Ti2W2AlC3 (P3m1), germanium substitutional on aluminum (Ge_Al) (next to 6 Al and 6 Ti), x_Ge = 16.7%
functional: DFT (PBEsol)
density of states within about 0.4 eV of the Fermi energy: 0.307 states/eV per atom

TiMoS4 (P-6m2), chlorine substitutional on sulfur (Cl_S) (next to 3 Mo), 1-in-16 replacement
functional: r²SCAN+D3(BJ)
density of states within about 0.4 eV of the Fermi energy: 0.232 states/eV per atom

IrCu6Al (R-3m), cadmium substitutional on aluminum (Cd_Al), 1-in-4 replacement
functional: DFT (LDA)
density of states within about 0.4 eV of the Fermi energy: 0.482 states/eV per atom

MoP (Amm2), neutral phosphorus interstitial (P_i), +2% biaxial strain in the (10-10) plane, 32-atom supercell
functional: DFT (PBE)
density of states within about 0.4 eV of the Fermi energy: 0.458 states/eV per atom

VMoB4 (Pmmm)
functional: DFT (r2SCAN)
density of states within about 0.4 eV of the Fermi energy: 0.410 states/eV per atom

Ga6N3AsP2 (P31m), zinc substitutional on gallium (Zn_Ga) (next to 3 N), x_Zn = 16.7%
functional: vdW-DF-cx
remark: doubtful
density of states within about 0.4 eV of the Fermi energy: 0.129 states/eV per atom

LaIrSi3 (I4mm)
functional: AM05
density of states within about 0.4 eV of the Fermi energy: 0.318 states/eV per atom

HfTi5N6 (C2/m), neutral titanium monovacancy (V_Ti) (site 2 of 3), supercell of 24 atoms
functional: vdW-DF-C09
density of states within about 0.4 eV of the Fermi energy: 0.341 states/eV per atom

Cu (Fm-3m)
functional: DFT (PBEsol)
density of states within about 0.4 eV of the Fermi energy: 0.316 states/eV per atom
G_VRH: 58.44 GPa
Young's modulus E in the Hill approximation: 156.8 GPa
elastic stiffness coefficient c11: 203.9 GPa
elastic stiffness coefficient c12: 145.6 GPa
elastic stiffness coefficient c44: 92.81 GPa
experiment: shear modulus 48 GPa (fcc), Young's modulus 124 GPa (bulk), C11 168 GPa (fcc, single crystal, 298 K), C12 122.1 GPa (single crystal, 298 K), C44 75.4 GPa (cubic, single crystal, 298 K)

RuBr3 (P6_3/mcm), sulfur substitutional on bromine (S_Br), 1-in-18 replacement
functional: r²SCAN+rVV10
density of states within about 0.4 eV of the Fermi energy: 0.574 states/eV per atom

Zr5C3Si2 (C2/m)
functional: DFT (LDA)
density of states within about 0.4 eV of the Fermi energy: 0.305 states/eV per atom

LaSbTe (P4/nmm)
functional: PBE+D3(BJ)
remark: doubtful
density of states within about 0.4 eV of the Fermi energy: 0.210 states/eV per atom

hcp Ag (P63/mmc), neutral B interstitial, under -0.75% of biaxial strain in the (0001) plane, 36-atom cell
functional: DFT (PBE)
density of states within about 0.4 eV of the Fermi energy: 0.282 states/eV per atom

Co3NiB2 (Cmmm), platinum substitutional on cobalt (Pt_Co) (site 3 of 3), x_Pt = 5.56%
functional: DFT (PBEsol)
density of states within about 0.4 eV of the Fermi energy: 0.977 states/eV per atom
spin polarisation of the electronic states near the Fermi level: -40.47 %
net μ_spin per cell: 15 μ_B
maximum spin magnetic moment on a single atom: 0.980 μ_B

TaWMoP3 (Cm), carbon substitutional on phosphorus (C_P) (next to 1 Mo, 3 Ta and 2 W), x_C = 16.7%
functional: DFT (r2SCAN)
density of states within about 0.4 eV of the Fermi energy: 0.358 states/eV per atom

IrWO5 (Amm2)
functional: LAK
density of states within about 0.4 eV of the Fermi energy: 0.255 states/eV per atom

ordered PtSSe0.5Te0.5 (P3m1), bromine substitutional on sulfur (Br_S) (site 2 of 2), 1-in-8 replacement
functional: DFT (PBE)
density of states within about 0.4 eV of the Fermi energy: 0.336 states/eV per atom

Ti2NbMoN4 (P3m1), neutral antisite titanium on the molybdenum sublattice (Ti_Mo), supercell of 32 atoms
functional: DFT (PBE)
density of states within about 0.4 eV of the Fermi energy: 0.519 states/eV per atom

CuTi2S4 (I4_1/amd), gallium substitutional on copper (Ga_Cu), 1-in-4 replacement
functional: GFN1-xTB (tight binding)
density of states within about 0.4 eV of the Fermi energy: 1.178 states/eV per atom

FeCo2NiB4 (Amm2), neutral nitrogen in an interstitial position (N_i), supercell of 24 atoms
functional: WC
density of states within about 0.4 eV of the Fermi energy: 0.504 states/eV per atom
spin polarisation of the electronic states near the Fermi level: -5.90 %
net μ_spin per cell: 3.188 μ_B
maximum spin magnetic moment on a single atom: 1.009 μ_B

ThGeSe (I4/mmm), neutral oxygen in an interstitial position (O_i), supercell of 30 atoms
functional: DFT (r2SCAN)
remark: doubtful: the cells may differ in a second way, such as a distortion that only some of them made, so their differences needn't come from the stated change
density of states within about 0.4 eV of the Fermi energy: 0.130 states/eV per atom

Ru2PtAg (P3m1)
functional: DFT (r2SCAN)
density of states within about 0.4 eV of the Fermi energy: 0.666 states/eV per atom

ZrTe (P-6m2)
functional: DFT (PBE)
density of states within about 0.4 eV of the Fermi energy: 0.286 states/eV per atom
G_VRH: 56.28 GPa
Young's modulus E in the Hill approximation: 141.0 GPa
elastic stiffness coefficient c11: 130.4 GPa
elastic stiffness coefficient c12: 57.50 GPa
elastic stiffness coefficient c13: 79.91 GPa

Th8CdCu3 (P422)
functional: DFT (PBEsol)
density of states within about 0.4 eV of the Fermi energy: 1.170 states/eV per atom
G_VRH: 32.05 GPa
Young's modulus E in the Hill approximation: 84.83 GPa
maximum zone-centre vibrational frequency of the computational cell: 157.8 cm⁻¹
enthalpy of mixing ΔH_mix from the I4/mcm end members Th2Cu and Th2Cd: 18.27 meV/atom
Hill-averaged Poisson ratio: 0.323